| Compound | Symmetry | Case | Functional | Remark | Result | measured |
|---|---|---|---|---|---|---|
| rhombohedral Hf$_5$CN$_4$ | R$\bar{3}$m, rhombohedral | neutral H$_{i}$, 30-atom cell, from the pure elements | PBE | doubtful: it includes the strain energy of another functional's geometry | formation enthalpy 1.6 eV | - |
| L12 LaSn3 | Pm-3m | - | PBEsol | - | DOS within ~0.4 eV of E$_F$ 0.563 states/eV per atom | - |
| Hf2TaS5Se | P3m1 | neutral S vacancy (site 2 of 5), 36-atom cell | PBE+D3(BJ) | - | mean outward relaxation of the nearest neighbours around the defect 0.014 Å; largest host-atom relaxation distance 0.030 Å | - |
| AlB2-type MnB$_2$ | - | C$_{B}$, 1 in 16 | PBE | - | a-axis length 2.972 Å; unit-cell parameter c 3.011 Å; mean dopant–neighbour distance over the 3 closest atoms 1.641 Å; change in average atomic volume 0.166 % | - |
| orthorhombic W$_3$GeSi$_5$ | Fmm2, orthorhombic | (010) face, 6.8 Å film | PBEsol | - | DOS within ~0.2 eV of E$_F$ 0.692 states/eV per atom | - |
| orthorhombic ordered Hf$_{0.75}$Ti$_{0.25}$O$_2$ | Fmm2, orthorhombic | neutral Ti$_{i}$, 24-atom cell | PBE | - | largest host-atom relaxation distance 0.234 Å | - |
| clausthalite (PbSe) | - | (110) face, 13.1 Å film | PBEsol | - | EA 4.0 eV | PbSe (Fm-3m): electron affinity = 4.2 eV |
| Sn3SSe5 | Cm | - | PBE+D3(BJ) | - | volume per atom 25 A^3/atom | - |
| In2GaAlS6 | Cm | - | SCAN | - | calculated band gap 1.4 eV | - |
| BiSb3Se3Te3 | Cm | Cl substituting for Se (next to 6 Sb), 1 in 9 | HSEsol | - | calculated gap between the highest occupied and lowest unoccupied levels 0.000 eV | - |
| rhombohedral Ge$_5$Si | R3, rhombohedral | neutral V$_{Ge}$ (site 5 of 6), 24-atom cell, Si-rich | SCAN | doubtful: it includes the strain energy of another functional's geometry | formation enthalpy 3.2 eV | - |
| monoclinic RuCoSi$_4$ | C2/m, monoclinic | (110) face, 3.6 Å film | r2SCAN | doubtful: it includes the strain energy of another functional's geometry | E$_{surf}$ 1.9 J/m^2 | - |